First-principles data

1. HfZr4C4 (space group Cm): r2SCAN meta-GGA ΔE_f -0.97 eV per atom
2. triclinic N2O13Zr4PSF11 (space group #1): HSEsol ΔE_f -2.57 eV per atom
3. trigonal AlAu6P3 (space group #147): r2SCAN+rVV10 ΔE_f -0.05 eV per atom
4. rhombohedral MoBO3 (space group #167): r2SCAN+U ΔE_f -2.38 eV per atom
5. triclinic Al2InBeSiN5 (space group #1): HSE06 hybrid DFT ΔE_f -1.05 eV per atom
6. Sn2TcO6 (space group P-31m): r2SCAN meta-GGA ΔE_f -1.65 eV per atom
7. tetragonal GaCuPt2 (space group #139): r2SCAN meta-GGA ΔE_f -0.52 eV per atom
8. orthorhombic Rh2Ru2Cr (space group #63): r2SCAN meta-GGA ΔE_f -0.06 eV per atom
9. monoclinic Cu2TbAg6K5F32 (space group #3): HSE06 hybrid DFT ΔE_f -1.85 eV per atom
10. Y4O5 (space group P-1): r2SCAN meta-GGA ΔE_f -3.52 eV per atom
11. rhombohedral SnSrN2 (space group #166): r2SCAN meta-GGA ΔE_f -0.41 eV per atom
12. orthorhombic BeGe2P2 (space group #22): r2SCAN+rVV10 ΔE_f -0.24 eV per atom